Computed values

| formula | system | functional | remark | result |
|---|---|---|---|---|
| shorted VN/PbTiO3/VN ferroelectric capacitor (tetragonal P4mm film, all layers (001)-oriented) | 17 cation planes thick, ending in PbO, rock-salt VN strained to fit the film, abrupt single-domain model | r2SCAN+rVV10 | not checked against measurements; the electrode is strained by up to 5.3%; carriers spilled into the film in r2SCAN+rVV10, so barriers and fields reflect a pinned band edge, not the interface | out-of-plane zero-field polarization of the structure in the film's middle 93.5 μC/cm²; electric displacement field in the film's middle 93.6 μC/cm² |
| β-Ga2O3(010) slab with a fluorinated surface holding 11.6 F per nm² | ligand transfer F* + Al(C2H5)3 → C2H5* + AlF(C2H5)2, which hands C2H5 to a top Ga atom (originally bonded to 3 F and 2 O), simulation cell with a 1.37 nm² cross-section parallel to the surface | r2SCAN+rVV10 | the surface is metastable, as it has a lower form | zero-point correction to the reaction energy (from the separated reactants to the separated products) 0.05 eV |
| silicon-I | complex formed by H at an interstitial site and substitutional Ge, charge -1, C3v symmetry, local vibrational mode: the 2nd highest of 2, a bend or wag of H across its bond to Si, 2-fold degenerate | r²SCAN | - | isotope shift of the harmonic wavenumber (D in place of the defect's H) -215.1 cm-1; harmonic H/D wavenumber ratio (D in place of the defect's H) 1.385 |
| H interstitial in amorphous In-Ga-Zn-O (In:Ga:Zn = 5:1:3) | mean over sites, Fermi level at the conduction band minimum, against ½H2 | HSE | a learned potential made the glass; not checked against measurements | formation energy (charge +1) -1.05 eV; formation energy (charge -1, counting only the hydride at -1) 1.41 eV |
| gas-phase dissociation SnH(NMe2)2 → Sn(NMe2)2 + H | - | r2SCAN-D4//ωB97X-D3(BJ) | not checked against measurements | bond dissociation energy at 0 K 1.30 eV |
| amorphous HfO2 with a surface OH concentration of 6.7 × 10¹⁴ cm⁻² | etch step *Hf + *OH + HF(g) → *Hf-F + H2O(g) (HF turning OH into H2O), simulation cell with a 1.19 nm² cross-section parallel to the surface | ωB97M-V//r2SCAN+rVV10 | not checked against measurements; one patch of a glass that a learned potential made; other bonds change too | reaction energy (from the separated reactants to the separated products) -0.55 eV; reaction energy (from the separated reactants to the adsorbed products, before desorption) -1.49 eV |
| amorphous InGaZnO4 | O atom (of a hydroxyl; neighbours Zn at 2.10 Å (which has 5 O), In at 2.12 Å (6 O), In at 2.25 Å (6 O); H at 0.975 Å; 0.98 Å from the defect) at interstitial H (charge -1; as a hydroxyl; nearest metals Zn at 2.1 Å, Ga at 2.4 Å, In at 2.5 Å, Zn at 2.6 Å and Zn at 2.7 Å) | LAK ΔSCF on r2SCAN geometries | a learned potential made the glass; metals trap two of the electrons, and in HSE06 such forms are almost never as stable as charge +1; includes a lasting rearrangement of the glass; without the cell's charged background, about 0.2 eV higher per unit of positive charge | core-level O 1s binding-energy shift (relative to its element's mean in the defect-free film) 1.55 eV |
| atomic Cl adsorbed on Al-terminated θ-CuAl2(001) | - | r2SCAN+rVV10//rev-vdW-DF2 | the same calculation in rev-vdW-DF2 missed its lab check | adsorption energy (negative if bound) -3.91 eV; formation energy (against HCl(g) and H2(g)) -1.64 eV |
| clean TiN(100) | reaction Ru(tmm)(CO)3 → Ru(tmm)(CO)2* + CO* (Ru(tmm)(CO)3 = tricarbonyl(trimethylenemethane)ruthenium) at a full inhibitor layer of benzotriazole (bound by benzotriazole → C6H4N3* + ½ H2; 5.0 per nm²), 10 Pa gas pressure, 1.78 nm² cell | transition-state theory on rev-vdW-DF2//r2SCAN+rVV10 | not checked against measurements; a surface atom is drawn up, over an unknown barrier; from a constrained structure, not a true saddle; its electronic state is in doubt; with estimated vibrations | Arrhenius activation energy of the reaction from the adsorbed state (250 °C) 6.32 eV; log10 of the rate constant of the reaction from the adsorbed state in s⁻¹ (250 °C) -49.6; log10 of the reaction probability per collision (250 °C) -65.2 |
| vacant O site near the interface of amorphous Al2O3 on bixbyite-phase In2O3(001) | 4.8 Å into the bixbyite In2O3 from interface 2, total charge 0, reaction: the O vacancy + H2 → 2 H on its cations | HSE | one path at one site in one model; not checked against measurements | forward barrier 0.69 eV; reverse barrier 1.49 eV; reaction energy (final less initial state) -0.79 eV |
| c-indium oxide | Ir substituting for In, charge 0, on the In site with 6 O at 2.18 Å, atom: O with 1 Ir at 2.09 Å and 3 In at 2.16 to 2.22 Å, 2.1 Å from the defect | HSE06 ΔSCF on r2SCAN geometries | such values missed their lab check | core-level O 1s binding-energy shift (relative to the perfect crystal) 0.11 eV |
| amorphous ternary oxide containing indium and gallium in a mole ratio of 3 to 1 | O atom (bonded to 4 In; 2.94 Å from the defect) at an O vacancy (charge 0; the missing O was bonded to 2 In and 2 Ga; nearest metals Ga at 1.8 Å, In at 1.9 Å, Ga at 2.2 Å, In at 2.7 Å and Ga at 3.3 Å) | r²SCAN | such values missed their lab check; a learned potential made the glass; it may ionize in a larger cell | quadrupole coupling C_Q of ¹⁷O 1.63 MHz; field-gradient asymmetry η 0.37 |